Computed values

β-Ga2O3 (space group #12), Ca_Ga–Hf_Ga center, charge 0, on the Ga site with 6 O at 1.94 to 2.07 Å, atom: Ca with 6 O at 2.16 to 2.35 Å, part of the defect | r²SCAN | ground-state Bader charge of Ca 1.55 e